## Na5SbO5 (space group C2/m)
PBEsol+D3 results
remark: doubtful: it includes the strain energy of another functional's geometry
formation energy: -1.64 eV/atom

## IrRh2Co5 (space group I4/mmm)
DFT-r2SCAN results
formation energy: 0.01 eV/atom

## Ca2Ni2Zn (space group Immm)
r²SCAN-L results
remark: doubtful: it includes the strain energy of another functional's geometry
formation energy: -0.25 eV/atom

## Ga6Au6NiCo2 (space group R3)
BEEF-vdW results
remark: doubtful: it includes the strain energy of another functional's geometry
formation energy: -0.02 eV/atom